Computed values

Sr2MgZn (space group P4/mmm), +3.38% shear strain between [100] and [001]
functional: HSE
wavenumber of the lowest-lying optical phonon at the Brillouin zone centre (negative if imaginary): 74.79 cm^-1

Ga5PSb4 (space group I-4)
functional: GGA-PBEsol
polycrystalline transverse sound velocity: 2.532 km s⁻¹
elastic-constant Debye temperature T_D: 280.4 K

Al3BN2As2 (space group Cm)
functional: r²SCAN
remark: without LO-TO splitting
maximum zone-center phonon frequency (no LO-TO splitting): 773 cm^-1

Cu3Au-type Pt3Cd, -0.8% biaxial strain in the (001) plane
functional: HSE
density of states within about 0.2 eV of the Fermi energy: 0.721 states/eV per atom
Fermi-surface average of v_F: 5.394 10⁵ m/s
strain energy per atom: 1.292 meV atom⁻¹
average in-plane stress (tensile positive): -1.524 GPa

NaK3ZrSe4 (space group P-43m)
functional: PET-OMat-S+D3(BJ) (machine-learned potential)
volume: 51.4 A^3/atom

CaZrP2O8 (space group C2/m)
functional: MACE-MPA-0 (machine-learned potential)
B_0: 62 GPa

Cu2GaAl2 (space group P-3m1)
functional: r2SCAN+D3(BJ)
density of states within about 0.2 eV of the Fermi energy: 0.252 states/eV per atom

AgHg2InSe2S2 (space group Cm)
functional: PET-OMat-S (machine-learned potential)
Hill-averaged shear modulus G_H: 13.97 GPa
modulus of elasticity (Hill average): 37.82 GPa
maximum phonon frequency at Γ (simulation cell): 263.1 cm^-1
E_mix (ref. AgHg2InS4 and AgHg2InSe4, both Cm): 9.954 meV atom⁻¹
Poisson's ratio ν_H in the Hill approximation: 0.354
polycrystalline longitudinal sound velocity: 3.139 km s⁻¹

V2Pd (space group P4/nmm), at 2 GPa
functional: HSE12s
remark: without LO-TO splitting
maximum zone-center phonon frequency (no LO-TO splitting): 374 cm^-1

BaCu2Ni (space group R3m), on the lattice of BaIr2Ni
functional: r²SCAN
electron-phonon resistivity at 300 K: 12.2 μΩ cm

W3Ta4Mo5 (space group Imm2)
functional: AM05
remark: doubtful: it includes the strain energy of another functional's geometry
E_form: -0.11 eV per atom

AgLiHgSiTe4 (space group I-4)
functional: SevenNet-l3i5 (machine-learned potential)
second-order elastic constant C44: 14.72 GPa
Poisson's ratio ν_H in the Hill approximation: 0.328
polycrystalline longitudinal sound velocity: 2.854 km s⁻¹
polycrystalline transverse sound velocity: 1.445 km s⁻¹
elastic-constant Debye temperature T_D: 152.1 K

Ag3Au2Zn (space group P4/mmm)
functional: r²SCAN
E_form: -0.04 eV per atom

Ti4Ni4In2BiSb (space group I-4)
functional: r²SCAN
remark: without LO-TO splitting
maximum zone-center phonon frequency (no LO-TO splitting): 261 cm^-1

HgZnS2 (space group Pmn21)
functional: GGA-PBEsol
elastic-constant Debye temperature T_D: 232.1 K

AuAgIn4 (space group P4/mmm)
functional: HSE
E_form: -0.15 eV per atom

Y2C3N6 (space group C2/m), -1.5% biaxial strain in the (001) plane
functional: r²SCAN
volume: 12.4 A^3/atom

Cu2In2SO3 (space group Cm)
functional: GGA-PBEsol
remark: without LO-TO splitting
maximum zone-center phonon frequency (no LO-TO splitting): 591 cm^-1

MoAl5 (space group P6322)
functional: PET-OMAD-S (machine-learned potential)
remark: without LO-TO splitting
maximum zone-center phonon frequency (no LO-TO splitting): 393 cm^-1

NiCu2 (space group I4/mmm), -2.4% uniaxial strain along [110], other dimensions held
functional: optPBE-vdW
wavenumber of the lowest-lying optical phonon at the Brillouin zone centre (negative if imaginary): 151.8 cm^-1

Cd3SnS2Se2 (space group Cmmm)
functional: GGA-PBEsol
E_form: -0.48 eV per atom

K3NaS4O10 (space group Pm)
functional: r2SCAN+D3(BJ)
remark: without LO-TO splitting
maximum zone-center phonon frequency (no LO-TO splitting): 1198 cm^-1

Al4GeSiO10 (space group Amm2)
functional: r²SCAN
hole eff. mass (directional harmonic avg.): 2.093 m_e

SrPd2Sn (space group C2/m)
functional: PET-MAD-S 1.6 (machine-learned potential)
maximum phonon frequency at Γ (simulation cell): 196.8 cm^-1

Ge2S3Te (space group P3m1)
functional: r2SCAN+rVV10
volume: 21.6 A^3/atom

GaAl4P4Bi (space group R3m)
functional: r²SCAN
volume: 22.4 A^3/atom

AgAlTe2 (space group R-3m)
functional: HSE
remark: doubtful: it includes the strain energy of another functional's geometry
E_form: -0.30 eV per atom

LaAl2Si2 (space group P-3m1), +3% biaxial strain in the (0001) plane
functional: GGA-PBEsol
remark: without LO-TO splitting
maximum zone-center phonon frequency (no LO-TO splitting): 337 cm^-1

Ag3NbSeTe3 (space group R3m)
functional: r2SCAN+D3(BJ)
calculated direct band gap: 0.538 eV

Ga4AlAs3Sb2 (space group R3m), +2.4% biaxial strain in the (10-10) plane, other dimensions held
functional: GGA-PBEsol
remark: without LO-TO splitting
maximum zone-center phonon frequency (no LO-TO splitting): 336 cm^-1

K3AlP2 (space group Ibam)
functional: r2SCAN+D4
ε_s: 10.0

GaAl2B2Sb5 (space group R3m)
functional: PET-OMat-S (machine-learned potential)
wavenumber of the lowest-lying optical phonon at the Brillouin zone centre (negative if imaginary): 37.39 cm^-1